## monoclinic hafnia, Hf(i), in the q = +4 charge state
r2SCAN results
Bader partial charge q on one hafnium atom lying 0.0 Å from the defect center: 2.42 e
O Bader charge averaged over 3 atoms located 2.0 Å from the center of the defect: -1.30 e
O Bader charge averaged over 2 atoms located 2.1 Å from the center of the defect: -1.32 e
Bader partial charge q on one oxygen atom lying 2.3 Å from the defect center: -1.36 e
Bader partial charge q on one oxygen atom lying 2.4 Å from the defect center: -1.36 e
Bader partial charge q on one hafnium atom lying 2.7 Å from the defect center: 2.54 e